r²SCAN ΔSCF run on Ga2O3 (amorphous), Ga atom (with a share of the trapped electrons; neighbours O at 1.85, 1.93 and 1.99 Å; nearest metal Ga at 2.47 Å; 1.46 Å from the defect) at an O vacancy with one H 2.4 Å away (charge -1; as H on metal; the missing O was bonded to 4 Ga; the metals nearest to the vacant site are Ga at 1.2 Å, Ga at 1.5 Å, Ga at 3.2 Å, Ga at 3.4 Å and Ga at 3.4 Å) (remark: not checked against measurements; a learned potential made the glass; metals trap two of the electrons; without the cell's charged background, about 0.2 eV higher per unit of positive charge) finished: core-level Ga 2p binding-energy shift (relative to its element's mean in the defect-free film) = -0.12 eV